Simulation summary

Crystal; Symmetry; Case; expt.; Method; Remark; CBM effective mass [mₑ]
LaYAl2O6; No. 44; P = 6 GPa; -; r²SCAN; -; 0.74
NaAgSe; Cmme; -; -; PBEsol; -; 0.38
ordered MgSn0.75Ge0.25As2; No. 1; [001] axis strained uniaxially by -1%; -; mBEEF; -; 0.11
dibismuth triselenide; No. 11; -; Bi2Se3 (trigonal, R-3m): electron mass 0.15 m_e (density-of-states); PBEsol; -; 0.16
Rb3AlF6; I4/mmm; on the lattice of Cs3AlF6; -; TASK; -; 0.58
SnBi4S7; No. 8; [100] axis strained uniaxially by -4.5%; -; GLLB-SC; -; 0.26
ordered Cd0.75Hg0.25Te; No. 42; [110] axis strained uniaxially by -0.75%; -; PBEsol; doubtful: it relaxed to a cell whose proportions differ from the given one's by over 8%; 0.03
Cu2Ga4S6IBr; P1; at 1.5 GPa; -; r²SCAN; -; 0.26
AgCuAl2S4; I-42m; at 15 GPa; -; r²SCAN; -; 0.49
ordered Mg0.5Zn0.5O; No. 8; (001) plane strained biaxially by -1.6%; -; r²SCAN; -; 0.30
elemental sulfur; No. 15; P = 8 GPa; -; rev-vdW-DF2; -; 0.55
NaAg2GaCl6; No. 146; -; -; LDA; -; 0.37
FeN3O3Br; P63mc; -; -; rVV10; doubtful; 5.53
ordered In0.25Al0.75As0.5P0.5; No. 156; [11-20] axis strained uniaxially by -0.5%; -; r²SCAN; doubtful; 0.38
Ba3MgTa2S9; No. 164; -; -; LDA; doubtful: the gap is so narrow that the bands may be inverted; 0.24
SrPtF6; Fm-3m; +1.5% biaxial strain in the (001) plane; -; r²SCAN; doubtful; 1.82